DFT results

Compound  Theory  Remark  Result  lab value
orthorhombic calcium manganite  Boltzmann equation in r2SCAN+U  without scattering by spins  κ_lat anisotropy ratio (max/min) at 300 K from BTE calculations using r2SCAN with a Hubbard U correction 1.05; lattice thermal conductivity along the least conductive direction at 300 K (BTE, r2SCAN+U) 8.48 W/(m K); Tr(κ_ph)/3 at 300 K from the phonon Boltzmann equation at the r2SCAN+U level 8.76 W/(m K); average κ_lat (r2SCAN+U, 300 K, grain size 20 nm) 4.12 W/(m K)  thermal conductivity = 3.5 W/(m K) (orthorhombic perovskite, undoped, approximate)
α-copper(II) orthovanadate  Boltzmann equation in r2SCAN+U  without scattering by spins  κ_lat anisotropy ratio (max/min) at 300 K from BTE calculations using r2SCAN with a Hubbard U correction 2.84; lattice thermal conductivity along the least conductive direction at 300 K (BTE, r2SCAN+U) 1.45 W/(m K); Tr(κ_ph)/3 at 300 K from the phonon Boltzmann equation at the r2SCAN+U level 2.82 W/(m K)  -